Calculated properties

| formula | symmetry | method | bulk modulus [GPa] |
|---|---|---|---|
| Mg3AuCu2 | P-3m1 | PET-OMat-S (machine-learned potential) | 70 |